Calculated properties

crystal & case & theory & remark & quadrupole coupling C_Q of ¹⁷O [MHz] \\
\hline
amorphous InGaZnO$_4$ quenched at 270 K/ps & O atom (bonded to 2 In, 1 Ga and 1 Zn; 3.41 Å from the defect) at interstitial H (charge +1; as a hydroxyl; nearest metals In at 2.4 Å, In at 2.6 Å, Zn at 2.8 Å, Zn at 2.8 Å and Ga at 2.8 Å) & LAK on r²SCAN geometries & such values missed their lab check; a learned potential made the glass & 2.94 \\